Simulation summary

Formula & Case & Method & Remark & Result \\
\hline
aluminum-doped silicon (Fd-3m) with a substitutional dopant concentration of 7.7×10²⁰ cm⁻³ (1.56 at.%) & periodically doped with neutral impurities, r2SCAN cell parameters from before doping, excluding SOC & TASK on r2SCAN geometries & not checked against measurements & VBM energy of the doped crystal relative to the pristine VBM, after alignment at the host cores 0.131 eV; unfolded weight at the valence band edge E$_v$ 94 %; Al character at the top of the valence band 3.0 %; energy shift of the bottom of the conduction band on doping, with the cores of the host atoms lined up 0.059 eV; fraction of spectral weight preserved at the conduction band edge 99 %; percentage contribution of aluminum to the conduction band minimum (CBM) 0.9 % \\
Si-substituted GaN (P63mc, Ga-site dopant fraction 1.39%, dopant density 6.1×10²⁰ cm⁻³) & periodically doped with neutral impurities, r2SCAN cell parameters from before doping, excluding SOC & LAK on r2SCAN geometries & not checked against measurements & VBM energy of the doped crystal relative to the pristine VBM, after alignment at the host cores -0.034 eV; unfolded weight at the valence band edge E$_v$ 98 %; Si character at the top of the valence band 0.1 %; energy shift of the bottom of the conduction band on doping, with the cores of the host atoms lined up -0.038 eV; fraction of spectral weight preserved at the conduction band edge 99 %; percentage contribution of silicon to the conduction band minimum (CBM) 0.4 % \\
bismuth-doped germanium (Fd-3m) with a substitutional dopant concentration of 3.4×10²⁰ cm⁻³ (0.781 at.%) & non-SOC calculation, ordered array of neutral impurities, host at its undoped r2SCAN lattice constants, conduction band edge defined at L & LAK on r2SCAN geometries & not checked against measurements & VBM energy of the doped crystal relative to the pristine VBM, after alignment at the host cores -0.017 eV; unfolded weight at the valence band edge E$_v$ 100 %; Bi character at the top of the valence band 1.1 %; energy shift of the bottom of the conduction band on doping, with the cores of the host atoms lined up -0.050 eV; fraction of spectral weight preserved at the conduction band edge 95 %; percentage contribution of bismuth to the conduction band minimum (CBM) 2.2 % \\
crystalline SiGe (F-43m) containing 6.25 Pb_Si impurities per hundred Si sites (1.5×10²¹ cm⁻³) & ordered alloy, neutral dopants in a periodic supercell, undoped r2SCAN lattice parameters, without SOC & HSE06 on r2SCAN geometries & not checked against measurements & VBM energy of the doped crystal relative to the pristine VBM, after alignment at the host cores 0.110 eV; unfolded weight at the valence band edge E$_v$ 93 %; Pb character at the top of the valence band 6.8 %; energy shift of the bottom of the conduction band on doping, with the cores of the host atoms lined up -0.005 eV; fraction of spectral weight preserved at the conduction band edge 96 %; percentage contribution of lead to the conduction band minimum (CBM) 4.7 % \\
heavily molybdenum-doped ZnO (P63mc, 6.25% of the zinc replaced, 2.6×10²¹ dopant atoms/cm³) & periodically doped with neutral impurities, r2SCAN cell parameters from before doping, excluding SOC & LAK on r2SCAN geometries & not checked against measurements & VBM energy of the doped crystal relative to the pristine VBM, after alignment at the host cores -0.040 eV; unfolded weight at the valence band edge E$_v$ 71 %; Mo character at the top of the valence band 0.3 %; exchange splitting of the valence band maximum (minority minus majority spin) 0.011 eV; energy shift of the bottom of the conduction band on doping, with the cores of the host atoms lined up -0.014 eV; fraction of spectral weight preserved at the conduction band edge 96 % \\
2H-WS$_2$ (P63/mmc) substitutionally doped with arsenic to 7.7×10²⁰ cm⁻³ (2.08% of the sulfur sites) & bulk layered host at its undoped r2SCAN+rVV10 lattice constants, regularly spaced neutral dopants, without spin-orbit effects & r2SCAN on r2SCAN+rVV10 geometries & not checked against measurements & VBM energy of the doped crystal relative to the pristine VBM, after alignment at the host cores 0.078 eV; unfolded weight at the valence band edge E$_v$ 97 %; As character at the top of the valence band 2.1 %; energy shift of the bottom of the conduction band on doping, with the cores of the host atoms lined up 0.021 eV; fraction of spectral weight preserved at the conduction band edge 97 %; percentage contribution of arsenic to the conduction band minimum (CBM) 0.2 % \\
2H-WS2 (P63/mmc) with As on 1% of the S sites (3.7×10²⁰ cm⁻³) & bulk layered crystal, periodic array of neutral dopants, at the undoped r2SCAN+rVV10 lattice, no spin-orbit coupling & TASK on r2SCAN+rVV10 geometries & not checked against measurements & VBM energy of the doped crystal relative to the pristine VBM, after alignment at the host cores 0.047 eV; unfolded weight at the valence band edge E$_v$ 98 %; As character at the top of the valence band 1.1 %; energy shift of the bottom of the conduction band on doping, with the cores of the host atoms lined up 0.010 eV; fraction of spectral weight preserved at the conduction band edge 98 %; percentage contribution of arsenic to the conduction band minimum (CBM) 0.1 % \\
β-Ga2O3 (C2/m) with Lu on 8.33% of the Ga sites (3.2×10²¹ cm⁻³) & periodic array of neutral dopants, site beside 6 O, at the undoped r2SCAN lattice, no spin-orbit coupling & TASK on r2SCAN geometries & not checked against measurements & VBM energy of the doped crystal relative to the pristine VBM, after alignment at the host cores -0.059 eV; unfolded weight at the valence band edge E$_v$ 93 %; Lu character at the top of the valence band 0.4 %; energy shift of the bottom of the conduction band on doping, with the cores of the host atoms lined up 0.245 eV; fraction of spectral weight preserved at the conduction band edge 93 %; percentage contribution of lutetium to the conduction band minimum (CBM) 1.9 % \\
bismuth-doped silicon (Fd-3m) with a substitutional dopant concentration of 7.7×10²⁰ cm⁻³ (1.56 at.%) & periodically doped with neutral impurities, r2SCAN cell parameters from before doping, excluding SOC & LAK on r2SCAN geometries & not checked against measurements & VBM energy of the doped crystal relative to the pristine VBM, after alignment at the host cores -0.019 eV; unfolded weight at the valence band edge E$_v$ 98 %; Bi character at the top of the valence band 3.5 %; energy shift of the bottom of the conduction band on doping, with the cores of the host atoms lined up -0.094 eV; fraction of spectral weight preserved at the conduction band edge 85 %; percentage contribution of bismuth to the conduction band minimum (CBM) 6.5 % \\
3C-SiC (space group F-43m) doped with 1.5×10²¹ cm⁻³ As occupying 3.12% of the C sites & periodically doped with neutral impurities, r2SCAN cell parameters from before doping, excluding SOC & r2SCAN & not checked against measurements & VBM energy of the doped crystal relative to the pristine VBM, after alignment at the host cores 0.052 eV; unfolded weight at the valence band edge E$_v$ 91 %; As character at the top of the valence band 7.3 %; energy shift of the bottom of the conduction band on doping, with the cores of the host atoms lined up -0.106 eV; fraction of spectral weight preserved at the conduction band edge 99 %; percentage contribution of arsenic to the conduction band minimum (CBM) 2.4 % \\
4H-SiC (P63mc) with Ga on 0.781% of the Si sites (3.8×10²⁰ cm⁻³) & periodic array of neutral dopants, site beside 4 C (hexagonal), at the undoped r2SCAN lattice, site symmetry 3m, no spin-orbit coupling & TASK on r2SCAN geometries & not checked against measurements; another form is close in energy, and other methods may prefer it & VBM energy of the doped crystal relative to the pristine VBM, after alignment at the host cores 0.086 eV; unfolded weight at the valence band edge E$_v$ 74 %; Ga character at the top of the valence band 3.4 %; energy shift of the bottom of the conduction band on doping, with the cores of the host atoms lined up 0.024 eV; fraction of spectral weight preserved at the conduction band edge 99 %; percentage contribution of gallium to the conduction band minimum (CBM) 0.3 % \\
Ge (Fd-3m) with Al on 0.781% of the Ge sites (3.4×10²⁰ cm⁻³) & periodic array of neutral dopants, at the undoped r2SCAN lattice, no spin-orbit coupling, conduction band edge taken at L & r2SCAN & not checked against measurements & VBM energy of the doped crystal relative to the pristine VBM, after alignment at the host cores 0.041 eV; unfolded weight at the valence band edge E$_v$ 98 %; Al character at the top of the valence band 0.8 %; energy shift of the bottom of the conduction band on doping, with the cores of the host atoms lined up 0.030 eV; fraction of spectral weight preserved at the conduction band edge 98 %; percentage contribution of aluminum to the conduction band minimum (CBM) 0.2 % \\
InGaZnO$_4$:Ca (R3m, 11.1% substitution on the Zn site, [Ca] = 1.4×10²¹ cm⁻³) & host crystal with unmixed Ga and Zn layers at its undoped r2SCAN lattice constants, regularly spaced neutral dopants, without spin-orbit effects & LAK on r2SCAN geometries & not checked against measurements & VBM energy of the doped crystal relative to the pristine VBM, after alignment at the host cores -0.082 eV; unfolded weight at the valence band edge E$_v$ 89 %; Ca character at the top of the valence band 0.7 %; energy shift of the bottom of the conduction band on doping, with the cores of the host atoms lined up 0.072 eV; fraction of spectral weight preserved at the conduction band edge 97 %; percentage contribution of calcium to the conduction band minimum (CBM) 0.4 % \\
InGaZnO$_4$:Tl (R3m, 11.1% substitution on the In site, [Tl] = 1.4×10²¹ cm⁻³) & host crystal with unmixed Ga and Zn layers at its undoped r2SCAN lattice constants, regularly spaced neutral dopants, without spin-orbit effects & r2SCAN & not checked against measurements & VBM energy of the doped crystal relative to the pristine VBM, after alignment at the host cores 0.009 eV; unfolded weight at the valence band edge E$_v$ 99 %; Tl character at the top of the valence band 0.2 %; energy shift of the bottom of the conduction band on doping, with the cores of the host atoms lined up -0.119 eV; fraction of spectral weight preserved at the conduction band edge 98 %; percentage contribution of thallium to the conduction band minimum (CBM) 7.4 % \\
crystalline SiGe (F-43m) containing 6.25 Ga_Ge impurities per hundred Ge sites (1.5×10²¹ cm⁻³) & ordered alloy, neutral dopants in a periodic supercell, undoped r2SCAN lattice parameters, without SOC & LAK on r2SCAN geometries & not checked against measurements & VBM energy of the doped crystal relative to the pristine VBM, after alignment at the host cores 0.187 eV; unfolded weight at the valence band edge E$_v$ 96 %; Ga character at the top of the valence band 6.1 %; energy shift of the bottom of the conduction band on doping, with the cores of the host atoms lined up 0.111 eV; fraction of spectral weight preserved at the conduction band edge 99 %; percentage contribution of gallium to the conduction band minimum (CBM) 2.3 % \\
InGaZnO$_4$:Ge (R3m, 25% substitution on the In site, [Ge] = 3.1×10²¹ cm⁻³) & host crystal with unmixed Ga and Zn layers at its undoped r2SCAN lattice constants, regularly spaced neutral dopants, without spin-orbit effects & TASK on r2SCAN geometries & not checked against measurements & VBM energy of the doped crystal relative to the pristine VBM, after alignment at the host cores 0.029 eV; unfolded weight at the valence band edge E$_v$ 97 %; Ge character at the top of the valence band 0.0 %; energy shift of the bottom of the conduction band on doping, with the cores of the host atoms lined up -0.440 eV; fraction of spectral weight preserved at the conduction band edge 92 %; percentage contribution of germanium to the conduction band minimum (CBM) 9.3 % \\
heavily selenium-doped ZnO (P63mc, 2.78% of the oxygen replaced, 1.2×10²¹ dopant atoms/cm³) & periodically doped with neutral impurities, r2SCAN cell parameters from before doping, excluding SOC & TASK on r2SCAN geometries & not checked against measurements & VBM energy of the doped crystal relative to the pristine VBM, after alignment at the host cores 0.218 eV; unfolded weight at the valence band edge E$_v$ 54 %; Se character at the top of the valence band 17 %; energy shift of the bottom of the conduction band on doping, with the cores of the host atoms lined up 0.084 eV; fraction of spectral weight preserved at the conduction band edge 97 %; percentage contribution of selenium to the conduction band minimum (CBM) 1.3 % \\
crystalline InGaZnO$_4$ (R3m) containing 4.9×10²⁰ cm⁻³ of substitutional Sb on 4% of the Ga positions & host crystal with unmixed Ga and Zn layers at its undoped r2SCAN lattice constants, regularly spaced neutral dopants, without spin-orbit effects & r2SCAN & not checked against measurements & VBM energy of the doped crystal relative to the pristine VBM, after alignment at the host cores -0.002 eV; unfolded weight at the valence band edge E$_v$ 99 %; Sb character at the top of the valence band 0.0 % \\
crystalline InP (F-43m) containing 6.25 C_P impurities per hundred P sites (1.2×10²¹ cm⁻³) & periodic doping, neutral charge state, lattice vectors held at pristine r2SCAN+rVV10 values, SOC off & HSE06 on r2SCAN geometries & not checked against measurements & VBM energy of the doped crystal relative to the pristine VBM, after alignment at the host cores 0.110 eV; unfolded weight at the valence band edge E$_v$ 98 %; C character at the top of the valence band 5.0 %; energy shift of the bottom of the conduction band on doping, with the cores of the host atoms lined up -0.113 eV; fraction of spectral weight preserved at the conduction band edge 96 %; percentage contribution of carbon to the conduction band minimum (CBM) 4.2 % \\
heavily gallium-doped ZnO (P63mc, 2.78% of the zinc replaced, 1.2×10²¹ dopant atoms/cm³) & periodically doped with neutral impurities, r2SCAN cell parameters from before doping, excluding SOC & TASK on r2SCAN geometries & not checked against measurements & VBM energy of the doped crystal relative to the pristine VBM, after alignment at the host cores -0.027 eV; unfolded weight at the valence band edge E$_v$ 92 %; Ga character at the top of the valence band 0.1 %; energy shift of the bottom of the conduction band on doping, with the cores of the host atoms lined up -0.134 eV; fraction of spectral weight preserved at the conduction band edge 99 %; percentage contribution of gallium to the conduction band minimum (CBM) 2.7 % \\
3C-SiC (space group F-43m) doped with 3.0×10²¹ cm⁻³ B occupying 6.25% of the Si sites & periodically doped with neutral impurities, r2SCAN cell parameters from before doping, excluding SOC & r2SCAN & not checked against measurements & VBM energy of the doped crystal relative to the pristine VBM, after alignment at the host cores 0.250 eV; unfolded weight at the valence band edge E$_v$ 97 %; B character at the top of the valence band 2.3 %; energy shift of the bottom of the conduction band on doping, with the cores of the host atoms lined up 0.248 eV; fraction of spectral weight preserved at the conduction band edge 99 %; percentage contribution of boron to the conduction band minimum (CBM) 0.9 % \\
SnO$_2$ (space group P42/mnm) with 2.08% of the Sn atoms replaced by Hf (5.7×10²⁰ cm⁻³) & periodically doped with neutral impurities, r2SCAN cell parameters from before doping, excluding SOC & LAK on r2SCAN geometries & not checked against measurements & VBM energy of the doped crystal relative to the pristine VBM, after alignment at the host cores 0.000 eV; unfolded weight at the valence band edge E$_v$ 100 %; Hf character at the top of the valence band 0.0 %; energy shift of the bottom of the conduction band on doping, with the cores of the host atoms lined up 0.074 eV; fraction of spectral weight preserved at the conduction band edge 98 %; percentage contribution of hafnium to the conduction band minimum (CBM) 0.4 % \\
As-site-doped GaAs (F-43m) with 3.4×10²⁰ C atoms per cm³ (1.56% of that sublattice) & periodically doped with neutral impurities, r2SCAN cell parameters from before doping, excluding SOC & TASK on r2SCAN geometries & not checked against measurements & VBM energy of the doped crystal relative to the pristine VBM, after alignment at the host cores 0.017 eV; unfolded weight at the valence band edge E$_v$ 99 %; C character at the top of the valence band 0.9 %; energy shift of the bottom of the conduction band on doping, with the cores of the host atoms lined up -0.092 eV; fraction of spectral weight preserved at the conduction band edge 87 %; percentage contribution of carbon to the conduction band minimum (CBM) 2.4 % \\
InGaZnO4 (R3m) with W on 6.25% of the In sites (7.7×10²⁰ cm⁻³) & crystal with Ga and Zn in separate layers, periodic array of neutral dopants, at the undoped r2SCAN lattice, site symmetry 3m, no spin-orbit coupling & TASK on r2SCAN geometries & not checked against measurements; dopant states pin the Fermi level, so the carrier count is an estimate & VBM energy of the doped crystal relative to the pristine VBM, after alignment at the host cores -0.007 eV; unfolded weight at the valence band edge E$_v$ 99 %; W character at the top of the valence band 0.0 %; exchange splitting of the valence band maximum (minority minus majority spin) 0.001 eV; energy shift of the bottom of the conduction band on doping, with the cores of the host atoms lined up 0.004 eV; fraction of spectral weight preserved at the conduction band edge 81 % \\
P-site-doped InP (F-43m) with 6.1×10²⁰ Bi atoms per cm³ (3.12% of that sublattice) & periodic doping, neutral charge state, lattice vectors held at pristine r2SCAN+rVV10 values, SOC off & TASK on r2SCAN geometries & not checked against measurements & VBM energy of the doped crystal relative to the pristine VBM, after alignment at the host cores 0.131 eV; unfolded weight at the valence band edge E$_v$ 88 %; Bi character at the top of the valence band 10 %; energy shift of the bottom of the conduction band on doping, with the cores of the host atoms lined up 0.001 eV; fraction of spectral weight preserved at the conduction band edge 96 %; percentage contribution of bismuth to the conduction band minimum (CBM) 0.8 % \\
P-substituted SnO$_2$ (P42/mnm, Sn-site dopant fraction x = 4.17%, N_P = 1.1×10²¹ cm⁻³) & periodically doped with neutral impurities, r2SCAN cell parameters from before doping, excluding SOC & TASK on r2SCAN geometries & not checked against measurements & VBM energy of the doped crystal relative to the pristine VBM, after alignment at the host cores 0.122 eV; unfolded weight at the valence band edge E$_v$ 84 %; P character at the top of the valence band 0.0 %; energy shift of the bottom of the conduction band on doping, with the cores of the host atoms lined up -0.244 eV; fraction of spectral weight preserved at the conduction band edge 96 %; percentage contribution of phosphorus to the conduction band minimum (CBM) 2.8 % \\
crystalline GaAs (F-43m) containing 6.25 Si_As impurities per hundred As sites (1.4×10²¹ cm⁻³) & periodically doped with neutral impurities, r2SCAN cell parameters from before doping, excluding SOC & LAK on r2SCAN geometries & not checked against measurements & VBM energy of the doped crystal relative to the pristine VBM, after alignment at the host cores 0.182 eV; unfolded weight at the valence band edge E$_v$ 95 %; Si character at the top of the valence band 6.2 %; energy shift of the bottom of the conduction band on doping, with the cores of the host atoms lined up 0.183 eV; fraction of spectral weight preserved at the conduction band edge 95 %; percentage contribution of silicon to the conduction band minimum (CBM) 1.7 % \\
heavily iodine-doped β-Ga$_2$O$_3$ (C2/m) with dopants occupying 2.78% of the oxygen sites (1.6×10²¹ atoms/cm³) & periodic array of neutral dopants, site beside 3 Ga (1 of them tetrahedral), at the undoped r2SCAN lattice, no spin-orbit coupling & HSE06 on r2SCAN geometries & not checked against measurements; forms that distort the whole host were lower & VBM energy of the doped crystal relative to the pristine VBM, after alignment at the host cores -0.123 eV; unfolded weight at the valence band edge E$_v$ 73 %; I character at the top of the valence band 1.5 %; energy shift of the bottom of the conduction band on doping, with the cores of the host atoms lined up -0.128 eV; fraction of spectral weight preserved at the conduction band edge 92 %; percentage contribution of iodine to the conduction band minimum (CBM) 1.6 % \\
InGaZnO4 (R3m) with Sn on 11.1% of the Zn sites (1.4×10²¹ cm⁻³) & crystal with Ga and Zn in separate layers, periodic array of neutral dopants, at the undoped r2SCAN lattice, no spin-orbit coupling & LAK on r2SCAN geometries & not checked against measurements; its carriers just fill a band of the ordered array, and might be free in a random alloy & VBM energy of the doped crystal relative to the pristine VBM, after alignment at the host cores -0.159 eV; unfolded weight at the valence band edge E$_v$ 86 %; Sn character at the top of the valence band 0.2 %; energy shift of the bottom of the conduction band on doping, with the cores of the host atoms lined up -0.314 eV; fraction of spectral weight preserved at the conduction band edge 90 %; percentage contribution of tin to the conduction band minimum (CBM) 8.7 % \\
3C-SiC (space group F-43m) doped with 1.8×10²¹ cm⁻³ Ga occupying 3.7% of the Si sites & periodically doped with neutral impurities, r2SCAN cell parameters from before doping, excluding SOC & TASK on r2SCAN geometries & not checked against measurements & VBM energy of the doped crystal relative to the pristine VBM, after alignment at the host cores 0.205 eV; unfolded weight at the valence band edge E$_v$ 78 %; Ga character at the top of the valence band 7.0 %; energy shift of the bottom of the conduction band on doping, with the cores of the host atoms lined up 0.124 eV; fraction of spectral weight preserved at the conduction band edge 98 %; percentage contribution of gallium to the conduction band minimum (CBM) 2.5 % \\
tin-doped silicon (Fd-3m) with a substitutional dopant concentration of 7.7×10²⁰ cm⁻³ (1.56 at.%) & periodically doped with neutral impurities, r2SCAN cell parameters from before doping, excluding SOC & HSE06 on r2SCAN geometries & not checked against measurements & VBM energy of the doped crystal relative to the pristine VBM, after alignment at the host cores 0.040 eV; unfolded weight at the valence band edge E$_v$ 97 %; Sn character at the top of the valence band 4.6 %; energy shift of the bottom of the conduction band on doping, with the cores of the host atoms lined up -0.001 eV; fraction of spectral weight preserved at the conduction band edge 99 %; percentage contribution of tin to the conduction band minimum (CBM) 2.2 % \\
GaAs (F-43m) with Sn on 1.56% of the Ga sites (3.4×10²⁰ cm⁻³) & periodic array of neutral dopants, at the undoped r2SCAN lattice, no spin-orbit coupling & r2SCAN & not checked against measurements & VBM energy of the doped crystal relative to the pristine VBM, after alignment at the host cores -0.023 eV; unfolded weight at the valence band edge E$_v$ 100 %; Sn character at the top of the valence band 0.3 %; energy shift of the bottom of the conduction band on doping, with the cores of the host atoms lined up -0.043 eV; fraction of spectral weight preserved at the conduction band edge 97 %; percentage contribution of tin to the conduction band minimum (CBM) 2.1 % \\